First-principles data

At the GGA-PBEsol level, α-Ga<sub>2</sub>O<sub>3</sub> (#167) (ε_[0001] = +1%, uniaxial) shows a lattice parameter along the a axis of 4.994 Å, a unit cell dimension c of 13.59 Å, a mass density of 6.360 g/cm³, a ⟨d<sub>NN</sub>⟩ of 1.934 Å, a minimum first-shell coordination distance d<sub>min</sub> of Ga of 1.934 Å and a longest Ga bond length in the first coordination shell of 2.084 Å. As measured, unstrained Ga2O3 (α (corundum type), R-3c) has a = 4.979, c = 13.429 Å (297 K, X-ray diffraction). As measured, unstrained Ga2O3 (α, R-3c) has a density of 6480 kg/m³.
According to GGA-PBEsol, PdSi<sub>2</sub>Zr (#31) has a V/N of 15.4 Å^3/atom.
At the PBE+D3(BJ) level, AsSbSeTe<sub>2</sub> (#11) shows a V/N of 27.5 Å^3/atom.
According to GGA-PBE, LaYO3 (P3m1) (-0.75% uniaxial strain along [1-100]) has an energy relative to the unstrained structure of 0.076 meV atom⁻¹ and a σ (uniaxial, tension positive) of -0.243 GPa.
At the GGA-PBEsol level, a two-dimensional crystal of FTl shows an electron affinity χ of 2.35 eV.
According to r²SCAN, Al<sub>2</sub>NP (#156) has an elastic tensor component C<sub>44</sub> of 58.10 GPa.
At the GGA-PBEsol level, HfO<sub>8</sub>SnZn<sub>4</sub> (#10) (cell parameters taken from Cd<sub>4</sub>HfSnO<sub>8</sub>) (remark: doubtful) shows a hole effective mass (harmonic mean over directions) of 2.937 m_e.
At the GGA-PBEsol level, TiSi2C3 (P3m1) (-2.25% biaxial strain in the (0001) plane, other dimensions held) (remark: doubtful) shows a hole effective mass (harmonic mean over directions) of 0.768 m_e.